r2SCAN+rVV10 gives an F atom (in C4HF6; bonded to C; F-C 1.30 Å; one of 2 alike) of reacted hexafluorobutadiene (turned into C4HF6 (with H from the slab, on Hf and O)) on surface-hydroxylated m-HfO2(001) (7.6 OH_br/nm²) (coverage = 0.95/nm2) (remark: other products may be lower) a vertical distance above the highest heavy atom of the adsorbate-free surface of 4.8 Å. r2SCAN+rVV10 gives an N atom (in C10H29N5Ta; bonded to 2 C and Ta; N-C 1.45 to 1.46 Å, N-Ta 1.99 Å) of reacted Ta(NMe2)5 (split into C8H23N4Ta (on N and Si), H (on N) and C2H6N (on Si)) on clean β-Si3N4(0001) surface (coverage = 0.67/nm2) (remark: the surface is metastable, as it has a lower form; other products may be lower) a vertical distance above the highest heavy atom of the adsorbate-free surface of 3.3 Å. r2SCAN+rVV10 gives a C atom (in C4CrO4; bonded to O and Cr, and to Rh of the surface; C-O 1.21 Å, C-Cr 1.90 Å, C-surface Rh 2.10 Å) of reacted Cr(CO)6 (split into C4CrO4 (on Rh) and 2 × CO (on Rh)) on bare Rh(111) slab (coverage = 1.01/nm2) (remark: other products may be lower) a vertical distance above the highest heavy atom of the adsorbate-free surface of 1.9 Å.